Calculated properties

When a neutral S atom on Si's site in strained H:Si(001)-2×1 (ε∥ = −3.0%) (2.22 nm² cell) is calculated with rev-vdW-DF2//r2SCAN+rVV10 (remark: r2SCAN+rVV10 missed its lab check; a carrier lies partly on the slab's underside; a state is metallic, and so sensitive to the k-mesh), the segregation energy from the ninth atomic layer to the top atomic layer, with that site's H gone to the gas as ½ H2 (negative if favourable) is -1.13 eV.